amorphous InGaZnO4 of low density (5.24 g/cm³), In atom (bonded to 6 O; 3.96 Å from the defect) at an O vacancy holding one H (charge +1; as H on metal; the missing O was bonded to 1 In, 1 Ga and 1 Zn; nearest metals Zn at 1.9 Å, In at 2.2 Å, Zn at 2.7 Å, Ga at 2.9 Å and In at 3.2 Å) by HSE06 on r2SCAN geometries (remark: such values missed their lab check, which had only other elements; a learned potential made the glass) -> ¹¹⁵In C_Q -139 MHz
a-InGaZnO (In:Ga:Zn = 4:1:1), In atom (bonded to 6 O; 3.83 Å from the defect) at interstitial H (charge -1; as a hydroxyl; nearest metals In at 2.3 Å, Zn at 2.4 Å, In at 2.5 Å, Zn at 2.5 Å and In at 2.7 Å) by HSE06 on r2SCAN geometries (remark: such values missed their lab check, which had only other elements; a learned potential made the glass; it may ionize in a larger cell; metals trap two of the electrons, and in HSE06 such forms are almost never as stable as charge +1; the sign means little, as η is near 1) -> ¹¹⁵In C_Q -120 MHz
amorphous indium zinc oxide with an atomic In:Zn ratio of 1:2, In atom (with a share of the trapped electrons; neighbours O at 2.16, 2.16, 2.16 and 2.25 Å; nearest metal Zn at 2.87 Å; 1.77 Å from the defect) at an O vacancy (charge 0; the missing O was bonded to 2 In and 2 Zn; nearest metals Zn at 1.7 Å, In at 1.8 Å, In at 2.1 Å, Zn at 2.9 Å and Zn at 3.5 Å) by LAK on r2SCAN geometries (remark: such values missed their lab check, which had only other elements; a learned potential made the glass; it may ionize in a larger cell) -> ¹¹⁵In C_Q 163 MHz, ηQ 0.17
amorphous In-Ga-Zn oxide (In:Ga:Zn = 10:1:1), In atom (bonded to 6 O; to 5 O without the defect; 3.04 Å from the defect) at an O vacancy (charge 0; the missing O was bonded to 3 In; nearest metals In at 1.8 Å, In at 1.8 Å, In at 3.0 Å, In at 3.2 Å and In at 3.5 Å) by HSE06 on r2SCAN geometries (remark: such values missed their lab check, which had only other elements; a learned potential made the glass; the sign means little, as η is near 1) -> ¹¹⁵In C_Q -327 MHz
amorphous In2O3, In atom (bonded to 6 O; 3.14 Å from the defect) at an O vacancy (charge +2; the missing O was bonded to 4 In; nearest metals In at 2.3 Å, In at 2.5 Å, In at 2.5 Å, In at 2.6 Å and In at 3.1 Å) by HSE06 on r2SCAN geometries (remark: such values missed their lab check, which had only other elements; a learned potential made the glass) -> ¹¹⁵In C_Q -243 MHz
amorphous indium zinc oxide with an atomic In:Zn ratio of 1:3, In atom (bonded to 5 O; 3.67 Å from the defect) at an O vacancy (charge 0; the missing O was bonded to 1 In and 3 Zn; nearest metals In at 1.7 Å, Zn at 1.8 Å, Zn at 1.9 Å, Zn at 2.3 Å and Zn at 3.4 Å) by HSE06 on r2SCAN geometries (remark: such values missed their lab check, which had only other elements; a learned potential made the glass) -> ¹¹⁵In C_Q 320 MHz
amorphous In-Ga-Zn oxide (In:Ga:Zn = 5:1:6), In atom (bonded to 5 O and 1 H; to 5 O without the defect; 2.17 Å from the defect) at interstitial H (charge -1; as H on metal; nearest metals In at 2.1 Å, In at 2.2 Å, In at 2.2 Å, In at 2.9 Å and Zn at 2.9 Å) by LAK on r2SCAN geometries (remark: such values missed their lab check, which had only other elements; a learned potential made the glass; usually not the lowest form at this charge) -> ¹¹⁵In C_Q -100 MHz
amorphous indium gallium oxide with an atomic In:Ga ratio of 3:1, In atom (bonded to 5 O at 2.05 to 2.23 Å), defect-free, melt-quenched sample 2 by r2SCAN with semicore states (remark: such values missed their lab check, which had only other elements; a learned potential made the glass) -> ¹¹⁵In C_Q 196 MHz
a-InGaZnO (In:Ga:Zn = 1:3:6), In atom (bonded to 6 O at 2.13 to 2.30 Å), defect-free, melt-quenched sample 4 by LAK on r2SCAN geometries (remark: such values missed their lab check, which had only other elements; a learned potential made the glass) -> ¹¹⁵In C_Q 180 MHz
a-InGaZnO (In:Ga:Zn = 2:1:1), In atom (bonded to 5 O; 3.71 Å from the defect) at interstitial H (charge +1; as a hydroxyl; nearest metals In at 2.7 Å, In at 2.7 Å, In at 2.8 Å, In at 3.2 Å and Ga at 3.4 Å) by LAK on r2SCAN geometries (remark: such values missed their lab check, which had only other elements; a learned potential made the glass) -> ¹¹⁵In C_Q 167 MHz
amorphous indium zinc oxide with an atomic In:Zn ratio of 5:1, In atom (bonded to 5 O; to 6 O without the defect; 2.50 Å from the defect) at an O vacancy (charge +2; the missing O was bonded to 4 In; nearest metals In at 2.3 Å, In at 2.5 Å, In at 2.6 Å, In at 2.7 Å and Zn at 3.2 Å) by LAK on r2SCAN geometries (remark: such values missed their lab check, which had only other elements; a learned potential made the glass) -> ¹¹⁵In C_Q -123 MHz
amorphous In-Ga-Zn oxide (In:Ga:Zn = 4:2:3), In atom (bonded to 5 O at 2.04 to 2.24 Å), defect-free, quenched sample 6 by HSE06 on r2SCAN geometries (remark: such values missed their lab check, which had only other elements; a learned potential made the glass; the sign means little, as η is near 1) -> ¹¹⁵In C_Q 274 MHz
amorphous indium gallium oxide with an atomic In:Ga ratio of 2:1, In atom (bonded to 5 O and 1 H; to 6 O without the defect; 1.96 Å from the defect) at an O vacancy holding two H (charge +2; as one H on metal and a hydroxyl; the missing O was bonded to 3 In and 1 Ga; nearest metals In at 2.1 Å, Ga at 2.1 Å, In at 2.4 Å, In at 2.6 Å and In at 3.3 Å) by r2SCAN (remark: such values missed their lab check, which had only other elements; a learned potential made the glass; the sign means little, as η is near 1) -> ¹¹⁵In C_Q 138 MHz, ηQ 0.91
amorphous indium gallium oxide with an atomic In:Ga ratio of 1:1, In atom (bonded to 5 O; 3.71 Å from the defect) at an O vacancy (charge +2; the missing O was bonded to 1 In and 2 Ga; nearest metals Ga at 1.7 Å, Ga at 1.8 Å, In at 2.1 Å, Ga at 3.0 Å and Ga at 3.2 Å) by r2SCAN (remark: such values missed their lab check, which had only other elements; a learned potential made the glass) -> ¹¹⁵In C_Q 272 MHz, ηQ 0.86
a-InGaZnO (In:Ga:Zn = 2:2:1), In atom (bonded to 5 O; to 6 O without the defect; 2.85 Å from the defect) at interstitial H (charge -1; as a hydroxyl; nearest metals In at 2.5 Å, Zn at 2.5 Å, In at 2.9 Å, Zn at 3.0 Å and In at 3.2 Å) by r2SCAN (remark: such values missed their lab check, which had only other elements; a learned potential made the glass; metals trap two of the electrons, and in HSE06 such forms are almost never as stable as charge +1; includes a lasting rearrangement of the glass) -> ¹¹⁵In C_Q -139 MHz, ηQ 0.85
a-InGaZnO (In:Ga:Zn = 1:3:2), In atom (bonded to 5 O at 2.07 to 2.19 Å), defect-free, melt-quenched sample 1 by r2SCAN with semicore states (remark: such values missed their lab check, which had only other elements; a learned potential made the glass; the sign means little, as η is near 1) -> ¹¹⁵In C_Q -242 MHz
amorphous indium zinc oxide with an atomic In:Zn ratio of 1:1, In atom (bonded to 5 O at 2.06 to 2.21 Å) (the lower in coupling of 2 such), defect-free, melt-quenched sample 2 by HSE06 on r2SCAN geometries (remark: such values missed their lab check, which had only other elements; a learned potential made the glass) -> ¹¹⁵In C_Q -238 MHz
amorphous In-Ga-Zn oxide (In:Ga:Zn = 2:1:2), In atom (bonded to 6 O; 2.53 Å from the defect) at interstitial H (charge -1; as a hydroxyl; nearest metals Zn at 2.4 Å, In at 2.5 Å, Zn at 2.7 Å, Zn at 2.7 Å and In at 2.9 Å) by HSE06 on r2SCAN geometries (remark: such values missed their lab check, which had only other elements; a learned potential made the glass; metals trap two of the electrons, and in HSE06 such forms are almost never as stable as charge +1; includes a lasting rearrangement of the glass) -> ¹¹⁵In C_Q -247 MHz
a-InGaZnO (In:Ga:Zn = 3:2:1), In atom (bonded to 6 O; 3.49 Å from the defect) at an O vacancy (charge +2; the missing O was bonded to 2 In and 2 Ga; nearest metals In at 2.2 Å, Ga at 2.2 Å, Ga at 2.3 Å, In at 2.4 Å and In at 3.0 Å) by HSE06 on r2SCAN geometries (remark: such values missed their lab check, which had only other elements; a learned potential made the glass; includes a lasting rearrangement of the glass) -> ¹¹⁵In C_Q -188 MHz
a-InGaZnO (In:Ga:Zn = 5:1:3), In atom (bonded to 5 O and 1 H; to 6 O without the defect; 2.02 Å from the defect) at an O vacancy holding one H (charge -1; as H on metal; the missing O was bonded to 3 In and 1 Zn; nearest metals In at 1.9 Å, Zn at 2.3 Å, In at 2.3 Å, In at 2.5 Å and In at 3.7 Å) by r2SCAN (remark: such values missed their lab check, which had only other elements; a learned potential made the glass; it may ionize in a larger cell; metals trap two of the electrons, and in HSE06 such forms are almost never as stable as charge +1) -> ¹¹⁵In C_Q 91 MHz, ηQ 0.56
amorphous In-Zn oxide (In:Zn = 2:1), In atom (bonded to 5 O; 3.60 Å from the defect) at interstitial H (charge -1; as H on metal; nearest metals Zn at 1.6 Å, In at 2.1 Å, In at 3.1 Å, In at 3.6 Å and Zn at 3.6 Å) by r2SCAN (remark: such values missed their lab check, which had only other elements; a learned potential made the glass; usually not the lowest form at this charge) -> ¹¹⁵In C_Q -192 MHz, ηQ 0.33
amorphous In-Ga-Zn oxide (In:Ga:Zn = 3:1:2), In atom (with a share of the trapped electrons; neighbours O at 2.09, 2.23 and 2.27 Å; nearest metal In at 2.90 Å; 3.72 Å from the defect) at interstitial H (charge -1; as a hydroxyl; nearest metals Zn at 2.3 Å, Ga at 2.4 Å, Zn at 2.7 Å, In at 2.8 Å and Ga at 2.8 Å) by LAK on r2SCAN geometries (remark: such values missed their lab check, which had only other elements; a learned potential made the glass; it may ionize in a larger cell; metals trap two of the electrons, and in HSE06 such forms are almost never as stable as charge +1; includes a lasting rearrangement of the glass) -> ¹¹⁵In C_Q -287 MHz, ηQ 0.45
a-InGaZnO (In:Ga:Zn = 1:1:2), In atom (bonded to 6 O; 3.77 Å from the defect) at interstitial H (charge -1; as a hydroxyl; nearest metals Zn at 2.4 Å, Zn at 2.5 Å, Zn at 2.6 Å, In at 2.8 Å and Zn at 3.1 Å) by LAK on r2SCAN geometries (remark: such values missed their lab check, which had only other elements; a learned potential made the glass; it may ionize in a larger cell; metals trap two of the electrons, and in HSE06 such forms are almost never as stable as charge +1) -> ¹¹⁵In C_Q 173 MHz
a-InGaZnO (In:Ga:Zn = 3:1:1), In atom (bonded to 5 O and 1 H; to 6 O without the defect; 1.91 Å from the defect) at an O vacancy holding one H (charge -1; as H on metal; the missing O was bonded to 2 In and 1 Zn; nearest metals In at 1.6 Å, In at 2.1 Å, In at 2.2 Å, Zn at 2.6 Å and Zn at 3.1 Å) by LAK on r2SCAN geometries (remark: such values missed their lab check, which had only other elements; a learned potential made the glass; it may ionize in a larger cell; metals trap two of the electrons, and in HSE06 such forms are almost never as stable as charge +1) -> ¹¹⁵In C_Q 285 MHz